| compound | space group | case | method | remark | result |
|---|---|---|---|---|---|
| gas-phase dissociative electron attachment e⁻ + AlH(iBu) → AlH⁻ + iBu | - | - | CCSD(T)//ωB97X-D3(BJ) | not checked against measurements | Eth (thermochemical, 0 K) 1.56 eV |
| gas-phase reaction SnMe3(NHEt) → SnMe3(NH2) + C2H4 | - | - | CCSD(T)//PBE0-D3(BJ) | not checked against measurements | enthalpy of reaction at 298 K 59.6 kJ/mol |
| CNH2* -> CNH* + H* on RhSi(011) with the MnP structure, Si-terminated, in the b < a < c setting | - | - | optB88-vdW//rev-vdW-DF2 | not checked against measurements | ΔE of reaction with adsorbates at infinite separation -0.11 eV |
| cubic Au (gold) | Fm3̄m, cubic | substitutional Te on the Au site at the (111) intrinsic stacking fault | r²SCAN (VASP) | not checked against measurements | segregation energy at the site closest to the fault plane (negative = bound) -0.135 eV |
| bare NiSi (010) substrate (Pnma axes, b < a, c) | - | C atom (bonded to H, C and S, and to Ni of the surface) of intact adsorbed thiophene, coverage 0.89 per nm² | r²SCAN on r²SCAN+rVV10 geometries | the thin slab distorts; the surface is metastable, as it has a lower form | net Bader charge of the carbon atom in the ground state -0.31 e; QTAIM charge of C in the presence of the core hole, including the hole's charge -1.20 e; screening electrons gained by the adsorbate with the core hole (Bader count, which overstates charge transfer) 0.81 |
| the gas-phase reaction InMe2(OiPr) → InMe(OiPr) + Me | - | - | a collision-limit estimate on r²SCAN-D4//PBE0-D3(BJ) | not checked against measurements | upper bound on log10(k∞/s⁻¹) at 200 °C -7.6; upper bound on log10(k∞/s⁻¹) at 300 °C -3.2; upper bound on log10(k∞/s⁻¹) at 400 °C -0.1 |
| the gas-phase dissociative electron attachment e⁻ + GaH(OH2) → Ga(OH2) + H⁻ | - | - | CCSD(T)//ωB97X-D3(BJ) | not checked against measurements | Eth (thermochemical, 0 K) 2.15 eV |
| gas-phase reaction MoOF4 + Si(CH3)(OSiH3)3 → MoO(CH3)F3 + SiF(OSiH3)3 | - | second reactant: a molecular model of a methyl; surface modeled: a low-k organosilicate | PBE0-D3(BJ)//ωB97X-D3(BJ) (ωB97X-V for some structures) | not checked against measurements; another of the model's groups binds in the highest saddle, which may lie too low | ΔH‡(298 K) relative to separated reactants on the singlet surface 152.0 kJ/mol |